Calculated properties

Within rev-vdW-DF2, solid Al(C14H28NSi3)(Et)2 (C14H28NSi3 has SMILES C[Si](C)(C)[C-]([Si](C)(C)C)[Si](C)(C)c1ccccn1) (molecular crystal, space group P-1, Z = 2 in the primitive cell) is found to have a dens. of 1.116 g/cm³.
tetragonal Hf0.5Zr0.5O2:Sn (P42/nmc, Sn at 6.25% of cations) (epitaxially strained to the (111) plane of the polar phase at 0% biaxial strain, in its own lowest-energy orientation, single Hf15Zr15Sn2O64 SQS) was studied in r²SCAN+rVV10, where its crystallographic density equals 8.229 g/cm³ and its effective phonon frequency of the polar modes equals 163 cm^-1.
ZrO2:Ge in the polar orthorhombic phase at 6.25% cation substitution, the dopants filling adjacent (010) cation planes in turn (Zr30Ge2O64 supercell, cell shape and volume relaxed to zero stress) was studied in r²SCAN+rVV10, where its crystallographic density equals 5.983 g/cm³ and its effective phonon frequency of the polar modes equals 281 cm^-1.
Within DFT (r2SCAN), amorphous Ru72B28 (spin-unpolarized) (remark: not checked against measurements; a learned potential made the glass) is found to have a mass-to-volume ratio of 10.73 g/cm³ and a density of states at the Fermi level of 0.76 states/(eV atom).
Within r²SCAN+rVV10, wurtzite-type Al0.75Sc0.25N containing Si at 6.25% of cation sites and charge-balancing cation vacancies at 2.08% of cation sites ((0001) thin film under +1% biaxial strain, one quasirandom Al32Sc12Si3N48 supercell) is found to have a crystallographic density of 3.317 g/cm³, an effective polar phonon frequency normal to the c axis of 606 cm^-1 and a c-axis effective polar phonon wavenumber of 494 cm^-1.
Within DFT-PBEsol, randomly placed N vacancies in TaN (P-6m2) (2.9 per 100 lattice sites, or 6% of the N sites) is found to have a volumetric mass density of 15.2 g/cm³ and a volumetric strain with respect to the ideal crystal with an equal number of sites (error bar of at least 0.5 percentage points) of -0.2 %.
Within rev-vdW-DF2, solid Sn(C10H18P2) (C10H18P2 has SMILES CC(C)(C)C1=PC(C(C)(C)C)=P1) (molecular crystal, space group C2/c, Z = 2 in the primitive cell) is found to have a dens. of 1.719 g/cm³, a length of the crystallographic unique axis of 5.976 Å and a lowest zone-center optical phonon frequency of 30 cm^-1.
monoclinic (P21/c) Hf0.5Zr0.5O2 with Ca on 3.12% of the cation sites, compensating vacancies on 1.56% of the O sites and uncompensated vacancies on 3.12% of the O sites (stress-free, one quasi-random Zr16Hf15CaO61 cell) was studied in r²SCAN+rVV10, where its crystallographic density equals 7.700 g/cm³ and its effective phonon frequency of the polar modes equals 342 cm^-1.
cation–anion co-doped tetragonal ZrO2 (P42/nmc) with Sc on 12.5% of cation sites and F on 6.25% of anion sites (σ = 0, single SQS configuration, Zr28Sc4O60F4) was studied in r²SCAN+rVV10, where its crystallographic density equals 5.814 g/cm³ and its effective phonon frequency of the polar modes equals 203 cm^-1.
wurtzite AlN with Lu on 4.17% of the cation sites (stress-free, one quasi-random Al46Lu2N48 cell) was studied in r²SCAN+rVV10, where its crystallographic density equals 3.697 g/cm³, its effective polar phonon frequency normal to the c axis equals 665 cm^-1 and its c-axis effective polar phonon wavenumber equals 605 cm^-1.
Within r²SCAN+rVV10, wurtzite GaN with 4.17% Gd on the cation sublattice (σ = 0, single SQS configuration, Ga46Gd2N48) is found to have a crystallographic density of 6.273 g/cm³, an effective polar phonon frequency normal to the c axis of 544 cm^-1 and a c-axis effective polar phonon wavenumber of 518 cm^-1.
Within DFT-PBEsol, a-Ru80O20 (melt-and-quench method) (remark: a learned potential made the glass) is found to have a mass-to-volume ratio m/V of 10.9 g/cm³.
solid Hf(hmds)2Cl2 (molecular crystal, space group P212121, 4 formula units per primitive cell, hypothetical packing copied from the Ti analogue) was studied in rev-vdW-DF2 (remark: the real compound may be bridged, and far less volatile), where its dens. equals 1.549 g/cm³, its shortest unit-cell edge equals 12.562 Å, its middle lattice constant equals 13.250 Å and its longest lattice parameter equals 14.690 Å.
Randomly placed Pd atoms on Al sites in Pd2Al3 (P-3m1) (6.0 per 100 lattice sites, or 10% of the Al sites) was studied in DFT-PBEsol, where its volumetric mass density equals 6.67 g/cm³ and its volumetric strain with respect to the ideal crystal with an equal number of sites (error bar of at least 0.5 percentage points) equals 0.2 %.
tetragonal (P42/nmc) Hf0.5Zr0.5O2 co-doped with 6.25 at.% Al and 6.25 at.% Ta (cation basis) (epitaxially strained to the (001) plane of the polar phase at -2% biaxial strain, in its own lowest-energy orientation, single Hf14Zr14Al2Ta2O64 SQS) was studied in r²SCAN+rVV10 (remark: the tetragonal cell is distorted, and is tetragonal only on average), where its crystallographic density equals 8.170 g/cm³ and its effective phonon frequency of the polar modes equals 273 cm^-1.
Within r²SCAN+rVV10, wurtzite GaN with Ca on 4.17% of the cation sites and Ti on 4.17% of the cation sites (stress-free, one quasi-random Ga44Ca2Ti2N48 cell) is found to have a crystallographic density of 5.858 g/cm³, an effective polar phonon frequency normal to the c axis of 544 cm^-1 and a c-axis effective polar phonon wavenumber of 518 cm^-1.